Simulation summary

## HF-dosed hydroxylated m-ZrO$_{2}$(-111), 4.5 bridging OH/nm² before dosing and 3.0 HF/nm² adsorbed, removal of one surface atom as ZrF4(g), 1.33 nm² surface cell
rev-vdW-DF2//r²SCAN+rVV10 results
remark: not checked against measurements; a rebuilt layer, which a real surface needn't reach; an upper bound
E$_{rem}$, lowest value among the sites found, any ligands sourced from the surface: 6.72 eV